Calculated properties

According to r2SCAN, CaCoC2 (Amm2, no. 38) has a nearest neighbours (C–C) of 1.35 Å, a nearest neighbours (Co–C) of 1.91 Å and a nearest neighbours (Ca–C) of 2.67 Å.

According to r2SCAN, BaPd3Sb2 (C2/m) has a nearest neighbours (Pd–Sb) of 2.58 Å and a nearest neighbours (Ba–Pd) of 3.57 Å.

According to r2SCAN, SrTmCuSe3 (Cmcm, no. 63) has a nearest neighbours (Cu–Se) of 2.44 Å, a nearest neighbours (Tm–Se) of 2.82 Å and a nearest neighbours (Sr–Se) of 3.11 Å.

According to r2SCAN, Na3CrV3S8 (R3m, no. 160) has a nearest neighbours (V–S) of 2.38 Å, a nearest neighbours (Cr–S) of 2.40 Å and a nearest neighbours (Na–S) of 2.79 Å.

According to r2SCAN+rVV10, C7H7N3O6 (P-1, no. 2) has a nearest neighbours (H–N) of 1.02 Å, a nearest neighbours (C–H) of 1.08 Å, a nearest neighbours (H–O) of 1.09 Å, a nearest neighbours (O–N) of 1.22 Å, a nearest neighbours (C–O) of 1.23 Å and a nearest neighbours (C–N) of 1.32 Å.

At the r2SCAN+rVV10 level, Tl3NpSb3Se8 (R-3m, no. 166) shows a nearest neighbours (Np–Se) of 2.84 Å, a nearest neighbours (Sb–Se) of 2.88 Å and a nearest neighbours (Tl–Se) of 3.23 Å.

At the r2SCAN level, Ba2Pd6GaBi (C2/m, no. 12) shows a nearest neighbours (Pd–Ga) of 2.51 Å, a nearest neighbours (Pd–Bi) of 2.71 Å and a nearest neighbours (Ba–Pd) of 3.26 Å.

At the r2SCAN level, Pd5Pt2Cu (I4/mmm, no. 139) shows a nearest neighbours (Pd–Cu) of 2.70 Å, a nearest neighbours (Pd–Pd) of 2.70 Å and a nearest neighbours (Pt–Pt) of 2.75 Å.